Simulation summary

crystal	symmetry	theory	computed band gap [eV]
tetragonal cerium cobalt boride CeCo₄B₄	P4₂/nmc, tetragonal	DFT (PBE)	0.0
orthorhombic N₂Na₂Si	Ibam, orthorhombic	HSE06 hybrid DFT	3.6
cubic CMgO₃	P2₁3, cubic	HSE06 hybrid DFT	6.8
orthorhombic intermetallic Sc₅Ga₁₃	Cmmm, orthorhombic	r2SCAN meta-GGA	0.0